First-principles data

optB88-vdW on rev-vdW-DF2 geometries predicts that an ordered monolayer of the phosphonic acid C12H11O3P (R-PO(OH)2 → RPO3H* + ½ H2, R = biphenyl-4-yl) on bare Cu(100) substrate (5.26 molecules per nm², 2 per cell) (remark: not checked against measurements; a proton has passed between the heads, so the equation gives their average form) has a monolayer formation energy per molecule from the uncoated substrate and the vapor (negative values favorable) of -2.38 eV.

r²SCAN+rVV10 on rev-vdW-DF2 geometries gives an ordered monolayer of the thiol C12H10S (R-SH → RS* + H*, R = biphenyl-4-yl, H* on a surface anion) on bare anatase TiO2(101) (2.58 molecules per nm², 1 per cell) (remark: not checked against measurements) a monolayer formation energy per molecule from the uncoated substrate and the vapor (negative values favorable) of -1.51 eV.

BEEF-vdW on rev-vdW-DF2 geometries gives an ordered monolayer of the phosphonic acid C8H19O3P (R-PO(OH)2 → RPO3H* + ½ H2, R = octyl) on bare W(110) substrate (3.54 molecules per nm², 1 per cell) (remark: not checked against measurements) a monolayer formation energy per molecule from the uncoated substrate and the vapor (negative values favorable) of -2.76 eV and a work function of the bare surface of 5.05 eV.

optB88-vdW on rev-vdW-DF2 geometries predicts that an ordered monolayer of the carboxylic acid C7H6O2 (R-COOH → RCOO* + ½ H2, R = phenyl) on bare Co(0001) (3.17 molecules per nm², 1 per cell) (remark: not checked against measurements) has a monolayer formation energy per molecule from the uncoated substrate and the vapor (negative values favorable) of -1.45 eV.